Calculated properties

Calculations on Be4C5N10Zn (I-4, #82) with r2SCANh yield a static εr of 7. Calculations on AlGeLaO6Sr (F-43m, #216) with r2SCAN meta-GGA yield a bulk elastic modulus of 203 GPa. With r2SCAN meta-GGA, we obtain for sphalerite (zinc sulfide) a ρ of 4.13 g/cm³, a formation energy ΔEcp relative to the most competing phases of -601 meV atom⁻¹ and a cohesive energy Ec of 3.18 eV/atom. As measured, it has a density of 4.1 g/cm³ (zinc blende, average for mineral) and a cohesive energy of 609 kJ/mol (zinc blende). With DD-r2SCANH, we obtain for Al2Si7C7N2 (P3m1) a computed VBM–CBM gap of 1.5 eV. With r2SCAN meta-GGA, we obtain for Os2Pa (C2221, #20) (nonmagnetic calculation) a ΔEf of -0.3 eV/atom. With DFT (PBEsol), we obtain for a (31-2) slab of Bi2Cs2O12V2W (C2/c, #15) a specific surface energy of 0.3 J/m2. Calculations on calcium fluoroberyllate (I41/a, #88) (temperature: 100, mass of: Ca, mass: 88.9) with Boltzmann equation in the hybrid HSE06, with Ca's mass set to 88.9 yield a relative coherence contribution to the lattice thermal conductivity at 100 K (BTE, HSE06, mass of one element modified) of 0.89 %, a four-phonon scattering fraction for heat-carrying phonons at 100 K (BTE, HSE06, one element's mass changed) of 2.0 %, a MFP above which phonons carry half of the heat at 100 K (HSE06 Boltzmann transport, mass of one element altered) of 77.5 nm, a HSE06 phonon BTE thermal conductivity in the a direction at 100 K with a modified mass for one atomic species of 12.44 W/(m K), a κph,b (100 K, HSE06 BTE, modified mass for one atomic species) of 12.44 W/(m K) and a κph parallel to c at 100 K from the Peierls–Boltzmann equation at the HSE06 level, with one element assigned a different mass of 8.02 W/(m K). With r2SCAN+U, we obtain for BO3W (R-3c, #167) a ρ of 7.89 g/cm³ and a formation energy ΔEcp relative to the most competing phases of 32 meV atom⁻¹.